Computed values

compound & case & theory & Rh 3d5/2 core-level binding energy relative to EF (calibrated against one experimental peak) [eV] & ΔEB(Rh 3d5/2) relative to the substrate line [eV] & Rh 3d5/2 initial-state shift vs. the substrate line [eV] & core-hole screening contribution to the Rh 3d5/2 BE shift relative to the substrate signal [eV] \\
\hline
bare Rh(111) & surface Rh atom (bonded to 9 Rh, and to O of the adsorbate; 0.1 Å above the adsorbate-free surface's top heavy atom; one of 3 alike) beside adsorbed atomic O, coverage 1.01 per nm² & r2SCAN ΔSCF on r2SCAN+rVV10 geometries & 307.11 & -0.11 & -0.19 & 0.08 \\